When the reaction O-H* + Hf(MeCp)2Me(OMe) → O-Hf(MeCp)2(OMe)* + CH4 (Hf(MeCp)2Me(OMe) = methoxo(methyl)bis(methylcyclopentadienyl)hafnium) at a full inhibitor layer of bis(dimethylamino)dimethylsilane (bound by SiMe2(NMe2)2 + H* → SiC4H12N* + C2H7N; 2.1 per nm²), less one molecule per cell, on amorphous SiO2 surface with an OH density of 4.1 nm⁻² (at a gas pressure of 10 Pa, in a 1.45 nm² simulation cell) is calculated with transition-state theory on rev-vdW-DF2//r2SCAN+rVV10 (remark: not checked against measurements; one patch of a glass that a learned potential made; the reference layer relaxed to a lower form; the slab has a lower form; with estimated vibrations), the log10 of the rate constant of the reaction from the adsorbed state in s⁻¹ (250 °C) is 0.2.